Simulation summary

Cu2 Rb2 Se1 Te1 (space group P-6m2) was studied in PBEsol (remark: without LO-TO splitting), where its top zone-centre optical mode equals 215 cm^-1.

Au5 Sr1 (space group F-43m) was studied in vdW-DF3-opt1, where its ΔH_f equals -0.4 eV atom⁻¹.

Within PET-OMAD-S (machine-learned potential), Ga1 N4 Sc1 Y2 (space group R3m) is found to have a bulk modulus B of 179 GPa.

Cr1 Mg1 O4 (space group Cmcm) was studied in HSE06, where its computed direct band gap equals 3.712 eV.